Relaxed structures from a DFT study of interstitial H near the interface of pseudomorphic In0.5Ga0.5P on GaAs(001)

They can include metastable forms and reference structures, such as a clean host or a free molecule. Learned potentials proposed many of the starting structures, and made any amorphous part.

A periodic cell (As48Ga76HIn20P48, charge -1), relaxed in r2SCAN:
193
Lattice="11.3359 0 0 0 11.3359 0 0 0 33.8213" pbc="T T T"
Ga 2.837 2.832 0.628
Ga 8.503 2.832 0.627
Ga 2.834 8.5 0.626
Ga 8.505 8.499 0.628
Ga 5.67 0 0.659
Ga 0.002 5.667 0.66
Ga 5.67 5.665 0.661
Ga 0.002 11.333 0.661
As 1.409 1.435 2.057
As 7.074 1.438 2.058
As 4.265 4.227 2.059
As 9.932 4.228 2.056
As 1.407 7.106 2.058
As 7.076 7.104 2.058
As 4.262 9.897 2.053
As 9.933 9.895 2.059
Ga 0.003 2.832 3.492
Ga 5.67 2.832 3.501
Ga 2.836 5.667 3.455
Ga 8.505 5.665 3.456
Ga 0.002 8.5 3.5
Ga 5.667 8.503 3.49
Ga 2.837 11.333 3.457
Ga 8.503 11.334 3.455
As 4.248 1.405 4.891
As 9.917 1.409 4.883
As 1.422 4.256 4.883
As 7.093 4.258 4.891
As 4.248 7.081 4.883
As 9.915 7.074 4.891
As 1.425 9.925 4.891
As 7.085 9.925 4.883
Ga 0 0.001 6.31
Ga 2.833 2.834 6.306
Ga 8.508 2.83 6.309
Ga 0.004 5.662 6.312
Ga 5.671 5.677 6.306
Ga 2.838 8.499 6.313
Ga 8.493 8.499 6.303
Ga 5.67 11.332 6.317
As 1.415 1.419 7.72
As 7.09 1.417 7.719
As 9.921 4.248 7.725
As 4.253 4.26 7.704
As 1.418 7.08 7.719
As 7.085 7.086 7.729
As 4.252 9.917 7.729
As 9.909 9.916 7.704
Ga 0.002 2.832 9.15
Ga 5.666 2.846 9.124
Ga 2.839 5.663 9.144
Ga 11.324 8.504 9.124
Ga 8.507 11.331 9.144
Ga 2.832 0.003 9.156
Ga 8.505 5.665 9.155
Ga 5.667 8.503 9.158
As 4.262 1.446 10.527
As 1.389 9.907 10.527
As 9.918 1.416 10.561
As 7.088 4.24 10.557
As 1.419 4.251 10.561
As 4.27 7.059 10.565
As 9.929 7.083 10.557
As 7.112 9.899 10.565
Ga 5.721 0.047 11.929
Ga 2.787 8.448 11.933
Ga 2.846 2.829 11.977
Ga 8.509 2.834 11.988
Ga -0.001 5.66 11.984
Ga 5.704 5.662 11.999
Ga 8.508 8.466 12.003
Ga 0.005 11.324 11.974
H 2.962 11.206 12.232
As 3.985 10.187 13.146
As 1.424 1.407 13.373
As 7.115 1.402 13.412
As 4.249 4.26 13.4
As 9.914 4.259 13.405
As 1.428 7.052 13.412
As 7.084 7.083 13.429
As 9.913 9.924 13.4
Ga 5.533 8.642 14.609
Ga 0.007 2.828 14.765
Ga 5.67 2.828 14.79
Ga 8.5 5.67 14.826
Ga 0.006 8.501 14.79
Ga 2.79 0.044 14.907
Ga 2.858 5.671 14.874
Ga 8.5 11.312 14.874
As 9.942 1.441 16.23
As 1.404 4.218 16.23
As 7.075 4.226 16.229
As 4.309 7.135 16.206
As 9.934 7.106 16.229
As 7.048 9.85 16.207
As 4.282 1.444 16.261
As 1.401 9.879 16.261
Ga 0.007 5.666 17.623
Ga 5.659 5.673 17.616
Ga 5.7 11.311 17.623
Ga 11.332 11.332 17.64
Ga 2.84 2.84 17.673
Ga 8.504 2.827 17.656
Ga 2.859 8.47 17.656
Ga 8.499 8.514 17.652
P 1.479 1.327 18.961
P 7.148 1.325 18.963
P 4.201 4.334 18.969
P 9.866 4.334 18.954
P 1.48 6.993 18.963
P 7.147 6.995 18.951
P 4.201 9.999 18.955
P 9.868 10.001 18.972
In 0.003 2.832 20.364
In 5.672 2.826 20.366
Ga 2.839 5.663 20.395
Ga 8.504 5.666 20.384
In 0.01 8.499 20.367
In 5.675 8.496 20.36
Ga 2.843 11.328 20.389
Ga 8.508 11.333 20.396
P 4.125 1.426 21.803
P 9.794 1.431 21.803
P 1.55 4.231 21.802
P 7.22 4.232 21.798
P 4.126 7.098 21.801
P 9.793 7.097 21.798
P 1.556 9.9 21.804
P 7.218 9.899 21.801
Ga 2.837 2.829 23.226
Ga 8.506 2.833 23.226
In 0.002 5.666 23.2
In 5.673 5.664 23.199
Ga 2.841 8.499 23.228
Ga 8.506 8.498 23.224
In 0.005 11.333 23.2
In 5.672 11.33 23.203
P 1.537 1.413 24.639
P 7.206 1.414 24.637
P 4.137 4.248 24.636
P 9.805 4.249 24.639
P 1.538 7.081 24.637
P 7.206 7.081 24.637
P 4.138 9.916 24.641
P 9.805 9.916 24.636
Ga 2.837 5.665 26.047
Ga 8.505 5.666 26.048
Ga 2.837 11.333 26.049
Ga 8.506 11.333 26.047
In 0.003 2.831 26.06
In 5.671 2.831 26.059
In 0.003 8.499 26.059
In 5.673 8.498 26.061
P 4.137 1.403 27.476
P 9.805 1.403 27.475
P 1.537 4.26 27.475
P 7.205 4.26 27.475
P 4.137 7.07 27.475
P 9.805 7.071 27.475
P 1.537 9.928 27.476
P 7.206 9.928 27.475
Ga 2.837 2.832 28.869
Ga 8.505 2.831 28.869
In 0.003 5.666 28.92
In 5.671 5.666 28.92
Ga 2.837 8.499 28.869
Ga 8.505 8.5 28.869
In 0.003 11.334 28.92
In 5.671 11.333 28.92
P 1.55 1.441 30.312
P 7.219 1.441 30.312
P 4.122 4.223 30.312
P 9.79 4.222 30.312
P 1.551 7.109 30.312
P 7.219 7.109 30.312
P 4.123 9.89 30.312
P 9.79 9.891 30.312
Ga 2.837 5.666 31.708
Ga 8.504 5.666 31.707
Ga 2.836 11.334 31.707
Ga 8.505 11.334 31.708
In 0.002 2.832 31.754
In 5.67 2.832 31.753
In 0.002 8.499 31.753
In 5.67 8.5 31.754
P 4.192 1.325 33.151
P 9.86 1.324 33.153
P 1.481 4.339 33.153
P 7.148 4.339 33.152
P 4.192 6.992 33.153
P 9.86 6.992 33.152
P 1.48 10.007 33.151
P 7.149 10.007 33.153

A periodic cell (As48Ga76HIn20P48, charge -1), relaxed in r2SCAN:
193
Lattice="11.3359 0 0 0 11.3359 0 0 0 33.8213" pbc="T T T"
Ga 2.831 2.836 0.627
Ga 8.496 2.837 0.629
Ga 2.828 8.505 0.628
Ga 8.498 8.504 0.628
Ga 5.663 0.003 0.662
Ga 11.331 0.001 0.66
Ga 5.663 5.67 0.661
Ga 11.331 5.671 0.662
As 1.404 1.439 2.054
As 7.069 1.441 2.06
As 4.259 4.23 2.059
As 9.925 4.232 2.058
As 1.401 7.109 2.06
As 7.069 7.109 2.057
As 4.256 9.901 2.058
As 9.927 9.898 2.059
Ga 2.829 0.002 3.457
Ga 8.499 0.002 3.455
Ga 5.663 2.836 3.501
Ga 11.334 2.833 3.49
Ga 2.829 5.668 3.455
Ga 8.496 5.671 3.457
Ga 5.663 8.504 3.493
Ga 11.331 8.504 3.501
As 4.24 1.41 4.892
As 9.916 1.41 4.884
As 1.417 4.254 4.884
As 7.086 4.262 4.891
As 4.243 7.08 4.884
As 9.908 7.077 4.891
As 1.418 9.93 4.892
As 7.084 9.927 4.884
Ga 11.331 0.003 6.318
Ga 2.827 2.836 6.314
Ga 8.509 2.836 6.303
Ga 5.661 5.673 6.312
Ga 11.33 5.658 6.307
Ga 2.832 8.502 6.307
Ga 8.493 8.505 6.309
Ga 5.665 11.334 6.311
As 1.413 1.418 7.73
As 7.092 1.419 7.704
As 9.917 4.249 7.73
As 4.247 4.255 7.72
As 1.412 7.075 7.705
As 7.08 7.087 7.725
As 4.25 9.916 7.721
As 9.911 9.918 7.72
Ga 8.494 0.005 9.144
Ga 5.678 2.832 9.124
Ga 2.826 5.672 9.145
Ga 11.334 8.489 9.124
Ga 11.334 2.832 9.159
Ga 8.496 5.67 9.155
Ga 5.663 8.503 9.15
Ga 2.834 11.333 9.157
As 4.277 1.429 10.527
As 1.403 9.888 10.527
As 9.889 1.436 10.566
As 1.395 4.276 10.566
As 7.072 4.253 10.558
As 4.246 7.085 10.561
As 9.913 7.095 10.558
As 7.083 9.919 10.561
Ga 2.878 2.887 11.933
Ga 11.279 11.288 11.929
Ga 5.661 0.011 11.974
Ga 8.493 2.87 12.004
Ga 5.666 5.675 11.985
Ga 11.297 5.673 11.999
Ga 2.819 8.506 11.978
Ga 8.492 8.501 11.988
H 2.704 0.129 12.233
As 1.682 1.145 13.144
As 7.087 1.412 13.401
As 4.237 4.284 13.413
As 9.916 4.253 13.43
As 1.415 7.075 13.401
As 7.086 7.077 13.406
As 4.241 9.929 13.374
As 9.886 9.933 13.413
Ga 0.133 2.695 14.609
Ga 5.659 2.836 14.79
Ga 8.5 5.667 14.827
Ga 5.659 8.509 14.766
Ga 11.331 8.508 14.79
Ga 8.501 0.025 14.875
Ga 2.806 5.666 14.875
Ga 2.875 11.291 14.909
As 9.953 1.488 16.207
As 1.355 4.203 16.208
As 7.066 4.231 16.23
As 4.26 7.119 16.231
As 9.925 7.112 16.23
As 7.058 9.896 16.231
As 4.264 1.458 16.262
As 1.382 9.893 16.262
Ga 5.669 0.006 17.641
Ga 11.301 0.026 17.624
Ga 0.006 5.665 17.618
Ga 5.657 5.671 17.624
Ga 8.502 2.824 17.652
Ga 2.806 2.867 17.657
Ga 2.825 8.498 17.674
Ga 8.496 8.511 17.658
P 1.463 1.339 18.956
P 7.132 1.337 18.973
P 4.184 4.345 18.964
P 9.853 4.344 18.952
P 1.464 7.005 18.971
P 7.134 7.004 18.955
P 4.185 10.01 18.962
P 9.852 10.013 18.964
Ga 2.822 0.01 20.39
Ga 8.492 0.005 20.397
In 5.654 2.84 20.368
In 11.325 2.842 20.361
Ga 2.826 5.675 20.396
Ga 8.496 5.672 20.386
In 5.661 8.506 20.365
In 11.329 8.513 20.368
P 4.109 1.439 21.805
P 9.782 1.44 21.802
P 1.538 4.24 21.802
P 7.207 4.241 21.799
P 4.114 7.107 21.803
P 9.78 7.106 21.799
P 1.54 9.913 21.805
P 7.206 9.907 21.804
In 5.658 0.006 23.201
In 11.328 0.008 23.204
Ga 2.823 2.839 23.229
Ga 8.494 2.841 23.225
In 5.662 5.673 23.201
In 11.327 5.674 23.2
Ga 2.827 8.51 23.228
Ga 8.494 8.505 23.227
P 1.526 1.422 24.642
P 7.195 1.422 24.637
P 4.126 4.257 24.638
P 9.794 4.257 24.639
P 1.527 7.09 24.637
P 7.195 7.089 24.64
P 4.127 9.925 24.64
P 9.794 9.924 24.638
Ga 8.494 0.005 26.048
Ga 2.827 5.673 26.048
Ga 8.495 5.672 26.049
Ga 2.827 0.005 26.05
In 5.661 2.839 26.061
In 11.327 2.84 26.063
In 5.661 8.507 26.062
In 11.329 8.507 26.061
P 4.128 1.41 27.477
P 9.795 1.41 27.476
P 1.528 4.267 27.476
P 7.195 4.266 27.476
P 4.127 7.077 27.476
P 9.796 7.078 27.476
P 1.527 9.935 27.477
P 7.196 9.935 27.476
In 5.662 0.004 28.921
In 11.329 0.005 28.921
Ga 2.828 2.838 28.871
Ga 8.495 2.838 28.871
In 5.662 5.672 28.921
In 11.33 5.672 28.921
Ga 2.828 8.506 28.87
Ga 8.496 8.506 28.87
P 1.542 1.447 30.313
P 7.211 1.446 30.313
P 4.114 4.229 30.313
P 9.782 4.228 30.313
P 1.543 7.114 30.313
P 7.21 7.115 30.313
P 4.114 9.896 30.313
P 9.782 9.896 30.313
Ga 2.829 0.003 31.707
Ga 8.496 0.003 31.709
Ga 2.828 5.671 31.709
Ga 8.496 5.671 31.708
In 5.663 2.838 31.754
In 11.33 2.837 31.755
In 5.662 8.505 31.755
In 11.33 8.505 31.754
P 4.185 1.329 33.152
P 9.852 1.329 33.154
P 1.474 4.345 33.154
P 7.141 4.344 33.153
P 4.184 6.997 33.154
P 9.853 6.997 33.153
P 1.473 10.011 33.152
P 7.142 10.012 33.154

A periodic cell (As48Ga76HIn20P48, net moment 1 μB), relaxed in r2SCAN:
193
Lattice="11.3359 0 0 0 11.3359 0 0 0 33.8213" pbc="T T T"
Ga 5.663 0.003 0.641
Ga 11.33 0.003 0.641
Ga 2.829 2.838 0.608
Ga 8.496 2.836 0.608
Ga 5.662 5.67 0.642
Ga 11.331 5.671 0.642
Ga 2.828 8.504 0.608
Ga 8.497 8.505 0.608
As 1.399 1.443 2.038
As 7.068 1.442 2.041
As 4.256 4.233 2.042
As 9.924 4.232 2.04
As 1.4 7.11 2.041
As 7.068 7.11 2.04
As 4.257 9.9 2.039
As 9.924 9.901 2.042
Ga 2.827 0.004 3.426
Ga 8.495 0.003 3.433
Ga 2.828 5.672 3.433
Ga 8.496 5.671 3.43
Ga 5.662 2.837 3.474
Ga 11.33 2.837 3.473
Ga 5.662 8.505 3.472
Ga 11.33 8.505 3.474
As 4.237 1.411 4.864
As 9.908 1.413 4.868
As 1.415 4.262 4.868
As 7.084 4.264 4.867
As 4.241 7.082 4.869
As 9.906 7.08 4.867
As 1.417 9.934 4.864
As 7.082 9.929 4.868
Ga 5.655 0.002 6.281
Ga 11.331 0.004 6.282
Ga 2.827 2.836 6.279
Ga 8.495 2.838 6.28
Ga 5.664 5.673 6.284
Ga 11.329 5.672 6.284
Ga 2.829 8.512 6.278
Ga 8.493 8.503 6.281
As 1.409 1.422 7.699
As 7.07 1.422 7.69
As 4.246 4.252 7.692
As 9.911 4.255 7.699
As 1.41 7.097 7.69
As 7.078 7.09 7.703
As 4.245 9.921 7.704
As 9.914 9.92 7.692
Ga 2.826 0.006 9.117
Ga 5.663 2.84 9.11
Ga 11.328 2.839 9.111
Ga 2.832 5.682 9.096
Ga 8.495 5.672 9.12
Ga 5.661 8.506 9.121
Ga 11.326 8.504 9.11
Ga 8.484 11.335 9.096
As 4.25 1.425 10.529
As 9.888 1.425 10.51
As 1.406 4.278 10.51
As 7.076 4.251 10.533
As 4.247 7.08 10.529
As 9.915 7.092 10.533
As 1.407 9.916 10.528
As 7.087 9.919 10.53
Ga 5.68 0.014 11.939
Ga 2.859 2.896 11.904
Ga 2.817 8.487 11.941
Ga 11.272 11.308 11.9
Ga 8.489 2.837 11.956
Ga 5.669 5.671 11.953
Ga 11.33 5.677 11.952
Ga 8.496 8.498 11.957
As 1.261 1.567 13.214
As 4.277 9.891 13.31
As 7.092 1.406 13.377
As 4.248 4.267 13.379
As 9.893 4.277 13.368
As 1.422 7.071 13.376
As 7.104 7.06 13.374
As 9.904 9.923 13.379
H 2.127 0.698 14.1
Ga 5.68 2.841 14.768
Ga 11.281 2.886 14.803
Ga 2.838 5.672 14.83
Ga 8.497 5.669 14.826
Ga 5.676 8.491 14.754
Ga 11.326 8.486 14.767
Ga 8.495 11.329 14.829
Ga 3.441 10.729 15.426
As 9.918 1.442 16.22
As 1.399 4.238 16.22
As 7.072 4.231 16.221
As 4.258 7.119 16.216
As 9.925 7.105 16.22
As 7.059 9.899 16.216
As 4.295 1.503 16.264
As 1.34 9.857 16.266
Ga 5.685 0.023 17.646
Ga 11.317 0.015 17.64
Ga 5.657 5.67 17.615
Ga 11.328 5.669 17.629
Ga 8.498 8.511 17.648
Ga 8.497 2.837 17.663
Ga 2.817 2.854 17.675
Ga 2.807 8.479 17.683
P 7.135 7.004 18.941
P 4.19 10.006 18.943
P 1.47 1.334 18.954
P 7.166 1.336 18.978
P 4.194 4.342 18.96
P 9.858 4.337 18.95
P 1.464 6.97 18.98
P 9.856 10.004 18.959
Ga 8.511 -0.001 20.409
In 5.669 2.835 20.369
In 11.332 2.836 20.37
Ga 2.832 5.656 20.41
Ga 8.494 5.673 20.383
In 5.661 8.507 20.362
In 11.332 8.498 20.368
Ga 2.838 11.33 20.389
P 4.118 1.432 21.791
P 9.795 1.433 21.804
P 1.543 4.228 21.804
P 7.213 4.241 21.792
P 4.119 7.102 21.795
P 9.781 7.099 21.792
P 1.544 9.904 21.791
P 7.21 9.903 21.795
In 5.664 0 23.199
Ga 2.832 2.828 23.228
Ga 8.499 2.838 23.223
In 5.666 5.67 23.201
In 11.33 5.669 23.199
Ga 2.832 8.504 23.222
Ga 8.496 8.501 23.224
In 0.003 11.334 23.206
P 1.534 1.415 24.636
P 7.198 1.419 24.627
P 4.131 4.252 24.629
P 9.798 4.253 24.631
P 1.53 7.087 24.627
P 7.199 7.086 24.632
P 4.13 9.92 24.631
P 9.798 9.918 24.629
Ga 2.833 -0.001 26.046
Ga 8.498 0.002 26.04
Ga 2.83 5.669 26.04
Ga 8.498 5.669 26.043
In 5.665 2.835 26.055
In 11.333 2.835 26.055
In 5.664 8.504 26.055
In 11.332 8.503 26.055
P 4.131 1.407 27.467
P 9.797 1.406 27.465
P 1.53 4.265 27.465
P 7.198 4.264 27.466
P 4.129 7.074 27.465
P 9.798 7.075 27.466
P 1.53 9.931 27.467
P 7.198 9.933 27.465
In 5.665 0.002 28.911
In 11.331 0.002 28.91
Ga 2.83 2.836 28.859
Ga 8.498 2.836 28.859
In 5.663 5.67 28.91
In 11.332 5.67 28.911
Ga 2.83 8.503 28.86
Ga 8.498 8.504 28.859
P 1.544 1.446 30.3
P 7.212 1.446 30.301
P 4.115 4.227 30.3
P 9.783 4.227 30.3
P 1.544 7.113 30.301
P 7.212 7.114 30.3
P 4.115 9.895 30.3
P 9.783 9.895 30.3
Ga 2.829 0.002 31.693
Ga 8.497 0.002 31.693
In 5.663 2.836 31.739
In 11.331 2.836 31.739
Ga 2.829 5.67 31.693
Ga 8.497 5.67 31.693
In 5.663 8.504 31.739
In 11.331 8.504 31.739
P 4.184 1.33 33.138
P 9.852 1.329 33.138
P 1.473 4.344 33.138
P 7.141 4.344 33.139
P 4.184 6.997 33.138
P 9.852 6.997 33.139
P 1.473 10.012 33.138
P 7.141 10.012 33.138

A periodic cell (As48Ga76HIn20P48, charge +1), relaxed in r2SCAN:
193
Lattice="11.3359 0 0 0 11.3359 0 0 0 33.8213" pbc="T T T"
Ga 5.664 0.001 0.643
Ga 11.331 0.001 0.642
Ga 2.83 2.836 0.608
Ga 8.498 2.835 0.609
Ga 5.664 5.669 0.643
Ga 11.332 5.669 0.643
Ga 2.83 8.503 0.609
Ga 8.498 8.504 0.609
As 1.399 1.443 2.04
As 7.069 1.441 2.044
As 4.257 4.232 2.043
As 9.925 4.232 2.043
As 1.401 7.109 2.044
As 7.068 7.11 2.042
As 4.257 9.9 2.044
As 9.925 9.9 2.043
Ga 2.826 0.006 3.425
Ga 8.496 0.003 3.431
Ga 2.829 5.672 3.431
Ga 8.496 5.672 3.428
Ga 5.662 2.838 3.472
Ga 11.33 2.837 3.472
Ga 5.663 8.505 3.472
Ga 11.33 8.505 3.472
As 4.235 1.414 4.867
As 9.907 1.413 4.87
As 1.415 4.263 4.87
As 7.083 4.265 4.869
As 4.24 7.082 4.871
As 9.905 7.082 4.869
As 1.414 9.935 4.867
As 7.082 9.93 4.871
Ga 5.654 0.003 6.275
Ga 11.327 0.004 6.28
Ga 2.828 2.84 6.277
Ga 8.495 2.84 6.274
Ga 5.662 5.674 6.282
Ga 11.327 5.673 6.277
Ga 2.828 8.514 6.271
Ga 8.493 8.505 6.279
As 1.41 1.422 7.698
As 7.066 1.426 7.687
As 4.243 4.257 7.701
As 9.909 4.258 7.697
As 1.406 7.102 7.687
As 7.076 7.093 7.705
As 4.245 9.922 7.703
As 9.909 9.923 7.701
Ga 2.826 0.005 9.107
Ga 8.47 0.002 9.091
Ga 5.664 2.842 9.106
Ga 11.327 2.84 9.097
Ga 2.83 5.697 9.092
Ga 8.493 5.674 9.113
Ga 5.659 8.508 9.116
Ga 11.325 8.503 9.106
As 4.253 1.417 10.531
As 9.88 1.432 10.502
As 1.4 4.285 10.502
As 7.073 4.256 10.534
As 4.244 7.094 10.539
As 9.91 7.095 10.534
As 1.415 9.914 10.531
As 7.074 9.922 10.539
Ga 8.487 2.844 11.949
Ga 2.879 2.918 11.877
Ga 5.664 5.674 11.949
Ga 11.323 5.679 11.945
Ga 11.248 11.289 11.872
Ga 5.682 0.023 11.954
Ga 2.808 8.485 11.958
Ga 8.494 8.503 11.953
As 1.199 1.629 13.144
As 7.104 1.407 13.38
As 4.252 4.265 13.386
As 9.877 4.294 13.368
As 1.421 7.059 13.38
As 7.092 7.072 13.373
As 4.286 9.884 13.358
As 9.906 9.919 13.386
H 2.064 0.755 14.061
Ga 5.691 2.835 14.761
Ga 11.257 2.91 14.816
Ga 2.837 5.665 14.83
Ga 8.486 5.681 14.831
Ga 5.699 8.468 14.793
Ga 11.332 8.476 14.761
Ga 8.502 11.33 14.829
Ga 3.141 11.026 15.145
As 9.932 1.427 16.223
As 1.414 4.223 16.222
As 7.076 4.221 16.223
As 4.27 7.094 16.226
As 9.936 7.101 16.223
As 7.084 9.886 16.225
As 4.321 1.463 16.272
As 1.379 9.833 16.274
Ga 0.004 5.659 17.633
Ga 5.673 5.655 17.634
Ga 0.003 0.011 17.652
Ga 2.82 2.829 17.688
Ga 8.508 2.828 17.667
Ga 2.851 8.453 17.709
Ga 8.512 8.494 17.668
Ga 5.713 11.316 17.672
P 1.478 1.324 18.968
P 7.162 1.331 18.974
P 4.199 4.325 18.956
P 9.868 4.328 18.952
P 1.471 6.975 18.974
P 7.147 6.992 18.951
P 4.205 9.99 18.963
P 9.87 9.997 18.956
In 0 2.832 20.385
In 5.671 2.828 20.385
Ga 2.841 5.65 20.411
Ga 8.506 5.661 20.395
In 0.004 8.496 20.385
In 5.68 8.487 20.386
Ga 2.844 11.324 20.407
Ga 8.517 11.327 20.41
P 4.125 1.422 21.799
P 9.797 1.424 21.803
P 1.551 4.226 21.803
P 7.221 4.233 21.795
P 4.125 7.088 21.798
P 9.79 7.09 21.795
P 1.553 9.897 21.799
P 7.223 9.898 21.798
Ga 2.838 2.824 23.237
Ga 8.505 2.829 23.233
In 0.003 5.663 23.212
In 5.674 5.66 23.214
Ga 2.839 8.493 23.234
Ga 8.507 8.494 23.234
In 0.008 11.328 23.216
In 5.674 11.328 23.213
P 1.538 1.412 24.637
P 7.205 1.414 24.633
P 4.137 4.243 24.633
P 9.804 4.245 24.633
P 1.537 7.081 24.633
P 7.205 7.081 24.634
P 4.137 9.911 24.633
P 9.805 9.912 24.633
Ga 2.836 5.663 26.049
Ga 8.505 11.331 26.049
In 0.002 2.829 26.065
In 5.67 2.828 26.066
Ga 8.504 5.663 26.05
In 0.003 8.497 26.065
In 5.671 8.496 26.065
Ga 2.838 11.33 26.051
P 4.135 1.4 27.47
P 9.802 1.401 27.469
P 1.535 4.261 27.469
P 7.203 4.261 27.469
P 4.134 7.069 27.469
P 9.803 7.069 27.469
P 1.535 9.928 27.469
P 7.203 9.929 27.468
Ga 2.834 2.831 28.865
Ga 8.502 2.831 28.865
In 0 5.665 28.917
In 5.668 5.665 28.917
Ga 2.834 8.499 28.865
Ga 8.502 8.499 28.865
In 0.001 11.333 28.917
In 5.669 11.333 28.918
P 1.547 1.442 30.304
P 7.215 1.443 30.303
P 4.118 4.223 30.304
P 9.786 4.223 30.304
P 1.547 7.11 30.303
P 7.215 7.111 30.303
P 4.118 9.891 30.304
P 9.786 9.891 30.304
Ga 2.832 -0.001 31.696
Ga 8.5 0 31.696
In 5.666 2.833 31.742
In 11.334 2.833 31.742
Ga 2.832 5.668 31.696
Ga 8.5 5.667 31.696
In 5.666 8.501 31.743
In 11.334 8.501 31.742
P 4.186 1.328 33.142
P 9.854 1.328 33.141
P 1.475 4.343 33.141
P 7.143 4.342 33.142
P 4.186 6.995 33.142
P 9.854 6.995 33.142
P 1.475 10.01 33.142
P 7.143 10.01 33.142

A periodic cell (As48Ga76HIn20P48, charge +1), relaxed in r2SCAN:
193
Lattice="11.3359 0 0 0 11.3359 0 0 0 33.8213" pbc="T T T"
Ga 5.663 0.014 0.647
Ga 11.332 0.013 0.646
Ga 2.83 2.847 0.614
Ga 8.497 2.848 0.612
Ga 5.664 5.681 0.646
Ga 11.331 5.681 0.647
Ga 2.828 8.517 0.609
Ga 8.497 8.514 0.614
As 1.4 1.452 2.05
As 7.068 1.455 2.048
As 9.923 4.244 2.049
As 1.399 7.125 2.046
As 4.253 9.912 2.046
As 9.925 9.912 2.05
As 4.258 4.244 2.05
As 7.068 7.12 2.05
Ga 2.829 0.016 3.434
Ga 8.496 0.016 3.431
Ga 2.829 5.69 3.428
Ga 8.495 5.681 3.436
Ga 5.664 2.85 3.479
Ga 11.329 2.849 3.474
Ga 5.656 8.515 3.471
Ga 11.328 8.516 3.477
As 4.239 1.427 4.878
As 9.905 1.427 4.875
As 1.413 4.285 4.864
As 7.083 4.275 4.882
As 4.24 7.091 4.88
As 9.905 7.093 4.878
As 1.417 9.941 4.876
As 7.074 9.944 4.865
Ga 5.666 0.018 6.285
Ga 11.329 0.016 6.276
Ga 8.495 2.85 6.288
Ga 2.831 2.873 6.266
Ga 5.661 5.684 6.294
Ga 11.327 5.679 6.286
Ga 2.827 8.518 6.282
Ga 8.473 8.514 6.267
As 7.076 1.435 7.711
As 1.402 1.466 7.678
As 4.245 4.266 7.716
As 9.912 4.268 7.711
As 1.417 7.094 7.708
As 7.076 7.102 7.716
As 4.253 9.927 7.708
As 9.883 9.941 7.679
Ga 8.49 0.019 9.124
Ga 2.879 0.095 9.052
Ga 5.666 2.849 9.127
Ga 11.325 2.855 9.123
Ga 2.81 5.66 9.133
Ga 8.496 5.68 9.128
Ga 5.683 8.535 9.133
Ga 11.253 8.466 9.053
As 1.196 10.147 10.325
As 9.887 1.46 10.546
As 7.09 4.253 10.549
As 4.297 7.05 10.535
As 4.259 1.434 10.562
As 1.416 4.241 10.558
As 9.914 7.089 10.563
As 7.1 9.925 10.557
H 2.078 9.27 11.222
Ga 5.693 0.011 11.958
Ga 11.26 0.084 12.014
Ga 2.839 2.841 11.986
Ga 8.489 2.855 11.986
Ga 5.703 5.641 11.99
Ga 11.333 5.65 11.958
Ga 8.504 8.506 11.986
Ga 3.143 8.2 12.303
As 1.433 1.414 13.402
As 7.095 1.411 13.402
As 4.254 4.255 13.405
As 9.919 4.262 13.402
As 7.103 7.076 13.404
As 9.916 9.925 13.402
As 1.394 7.022 13.456
As 4.305 9.962 13.453
Ga 0.004 2.835 14.806
Ga 5.676 2.831 14.807
Ga 0.002 8.523 14.826
Ga 5.716 8.493 14.845
Ga 2.82 0.006 14.873
Ga 8.509 0.005 14.85
Ga 2.851 5.627 14.893
Ga 8.512 5.668 14.852
As 4.27 1.441 16.24
As 9.936 1.442 16.237
As 7.08 4.229 16.235
As 4.273 7.105 16.245
As 9.938 7.109 16.239
As 1.403 4.21 16.259
As 1.412 9.897 16.254
As 7.098 9.906 16.258
Ga 5.68 5.664 17.65
Ga 0.001 0.007 17.651
Ga 5.673 0.003 17.651
Ga 2.843 2.826 17.693
Ga 8.507 2.837 17.678
Ga 0.005 5.671 17.651
Ga 2.845 8.499 17.689
Ga 8.518 8.501 17.692
P 1.477 1.331 18.972
P 7.147 1.336 18.965
P 4.203 4.335 18.967
P 9.868 4.337 18.965
P 1.479 7.001 18.967
P 7.148 7.001 18.967
P 4.202 10.004 18.968
P 9.873 10.006 18.972
Ga 2.839 -0.001 20.411
Ga 8.506 0.004 20.408
In 0.004 2.838 20.389
In 5.675 2.835 20.39
Ga 2.841 5.668 20.408
Ga 8.508 5.669 20.408
In 0.009 8.503 20.392
In 5.675 8.502 20.389
P 4.124 1.433 21.805
P 9.791 1.435 21.805
P 1.552 4.241 21.804
P 7.221 4.241 21.805
P 4.124 7.101 21.804
P 9.792 7.101 21.805
P 1.554 9.908 21.808
P 7.22 9.91 21.804
In 0.003 0.004 23.216
In 5.672 0.003 23.217
Ga 2.838 2.838 23.238
Ga 8.506 2.838 23.239
In 0.004 5.671 23.217
In 5.672 5.671 23.217
Ga 2.839 8.505 23.24
Ga 8.506 8.506 23.238
P 1.536 1.424 24.639
P 7.204 1.424 24.639
P 4.136 4.255 24.639
P 9.804 4.255 24.64
P 1.537 7.091 24.64
P 7.205 7.092 24.639
P 4.136 9.923 24.64
P 9.804 9.923 24.639
Ga 2.836 0.006 26.053
Ga 8.503 0.006 26.053
In 0.002 2.84 26.068
In 5.67 2.84 26.068
Ga 2.836 5.674 26.054
Ga 8.504 5.674 26.053
In 0.002 8.508 26.068
In 5.67 8.507 26.069
P 4.134 1.412 27.475
P 9.802 1.412 27.475
P 1.534 4.271 27.474
P 7.202 4.271 27.474
P 4.134 7.08 27.475
P 9.802 7.08 27.475
P 1.534 9.939 27.475
P 7.202 9.939 27.474
In -0.001 0.008 28.92
In 5.668 0.008 28.92
Ga 2.833 2.843 28.868
Ga 8.502 2.842 28.869
In 0 5.676 28.92
In 5.668 5.676 28.92
Ga 2.834 8.51 28.869
Ga 8.501 8.511 28.868
P 1.546 1.454 30.309
P 7.214 1.453 30.309
P 4.117 4.235 30.31
P 9.785 4.235 30.31
P 1.546 7.121 30.309
P 7.214 7.122 30.309
P 4.117 9.903 30.31
P 9.785 9.903 30.309
Ga 2.831 0.012 31.699
Ga 8.499 0.011 31.7
In 5.665 2.844 31.745
In 11.334 2.845 31.746
Ga 2.831 5.679 31.7
Ga 8.499 5.679 31.7
In 5.666 8.512 31.746
In 11.333 8.512 31.745
P 4.185 1.34 33.148
P 9.853 1.339 33.148
P 1.474 4.353 33.148
P 7.142 4.354 33.147
P 4.185 7.007 33.148
P 9.853 7.007 33.148
P 1.473 10.023 33.145
P 7.142 10.021 33.148
